crystal & space group & method & heat of formation [eV atom⁻¹] & experimental value \\
\hline
zinc blende CdSe & F$\bar{4}$3m & r²SCAN+rVV10 & -0.73 & CdSe (P63mc): formation enthalpy -32.6 kcal/mol, or -0.707 eV/atom (300 K) \\
Hf$_{3}$YbO$_{7}$ & Cmcm & r²SCANh & -3.69 & - \\
HfTeSe & P3m1 & r2SCAN meta-GGA & -1.27 & - \\
CdIr$_{2}$Sm$_{2}$ & P4/mbm & r2SCAN meta-GGA & -0.61 & - \\
ScCsCl$_{3}$ & P6$_{3}$/mmc & r2SCAN meta-GGA & -2.30 & - \\
Mg2HfSe4 & Fd-3m & r²SCAN+rVV10 & -1.35 & - \\
CaSr$_{3}$N$_{2}$Cl$_{2}$ & Cm & HSE06 hybrid DFT & -1.50 & - \\
AlBO$_{3}$ & P2$_{1}$/c & HSE06 hybrid DFT & -2.80 & - \\